First-principles data

compound & space group & system & theory & remark & result \\
\hline
CH3 adsorbate on Al-terminated Al3Ta(110) bearing 7.2 Br atoms nm⁻² & - & 1.4 nm² cell & optB88-vdW//rev-vdW-DF2 & the same calculation in rev-vdW-DF2 missed its lab check on clean surfaces; the surface itself rearranges; the layer rearranges into a lower form than its reference; may include a further rebuilding of the surface & ΔE_ads (negative for stable adsorption) -1.81 eV; change in adsorbate binding energy from the clean surface (positive = weakened, negative = strengthened) 0.33 eV \\
pseudomorphic Si0.5Ge0.5 on Si(001) & - & Ge atom (bonded to 1 Si at 2.41 Å and 2 Ge at 2.45 to 2.52 Å; 2.1 Å from the defect's centre; 6.2 Å into the Si0.5Ge0.5 from the interface) at a Si vacancy (charge -1; spin moment 1 μB; 4.9 Å into the Si0.5Ge0.5 from the interface) in a stack & r²SCAN ΔSCF on HSE06 geometries & atoms' shifts narrowly missed their lab check; one small model of the interface; the mean of any spin-split line & defect-induced shift in the Ge 2p binding energy of the same atom -0.76 eV \\
gaseous GeCl(NH2) & - & name: amidochlorogermanium & binary-encounter-Bethe (BEB) theory on G0W0 levels//ωB97X-D3(BJ) & this method missed its lab check & maximum total electron-impact ionization cross section 10.1 Å² \\
disilicon dinitride oxide (Si2N2O) & Cmc21, orthorhombic & (010) surface plane, sinoite structure, axes c < b < a, 16.5 Å slab, relaxed in the 1×1 cell, cut between atomic planes 1.37 Å apart, with N outermost on both sides, for the Si atom 0.38 Å below the outermost atom & r2SCAN & - & out-of-plane displacement Δz from the bulk site (positive outward) -0.21 Å; in-plane displacement from the bulk position 0.23 Å; net Bader charge 2.99 e; d_min(Si-N) 1.598 Å \\
6-cation-layer free-standing (0001) slab of hexagonal wurtzite ZnO (P63mc) & - & 2×2 cell, with 1 × (OH⁻ added on the positive face and H⁺ added on the negative face) per 36 Å² cell & r²SCAN+rVV10 & not checked against measurements; unsure, as the film's gap is nearly or fully closed in r2SCAN+rVV10; sensitive to the arrangement of H & vacuum level (VL) offset of the +P face with respect to the −P face -3.75 eV \\
a-InGaO (In:Ga = 2:1) & - & O atom (bonded to 2 In and 2 Ga at 1.98 to 2.27 Å), defect-free, quenched sample 6 & LAK on r²SCAN geometries & such values missed their lab check; a learned potential made the glass & ¹⁷O quadrupolar coupling constant C_Q 1.74 MHz \\
transition state of the gas-phase protolysis Zr(N(CH3)2)4 + N2H4 → Zr(N(CH3)2)3(NH2NH) + HN(CH3)2 & - & singlet path & ωB97X-D3(BJ) & - & Zr···N separation in the bond undergoing cleavage 2.29 Å; Mayer bond order (MBO) of the Zr–N bond being broken 0.51; H···N separation in the bond undergoing cleavage 1.22 Å; Mayer bond order (MBO) of the H–N bond being broken 0.54; Zr-N distance (forming bond) 2.36 Å; BO_Mayer(Zr–N) of the forming bond 0.67 \\
a-InGaZnO (In:Ga:Zn = 3:2:1) & - & In atom (bonded to 6 O and 1 H; to 6 O without the defect; 2.26 Å from the defect) at interstitial H (charge -1; as H on metal; nearest metals Ga at 1.6 Å, In at 2.3 Å, Zn at 2.7 Å, In at 2.8 Å and In at 3.3 Å) & r2SCAN & such values missed their lab check, which had only other elements; a learned potential made the glass; usually not the lowest form at this charge & ¹¹⁵In NMR quadrupolar coupling parameter C_Q -198 MHz; quadrupolar asymmetry 0.15 \\